DFT results

We ran HSE06 on substitutional Tl (Tl_{Si}) in diamond cubic Si (charge 0, spin 1/2, about C3v symmetry, nucleus: Tl with 4 Si at 2.52 to 2.64 Å, part of the defect, 2.64 Å from the atom with the most spin) (remark: probably depends on the cell's size; the isotropic part lacks core polarization) and found that its principal ²⁰⁵Tl hyperfine value (smallest in size) is -568 MHz, its principal ²⁰⁵Tl hyperfine value (middle in size) is -1800 MHz and its principal ²⁰⁵Tl hyperfine value (largest in size) is -1800 MHz.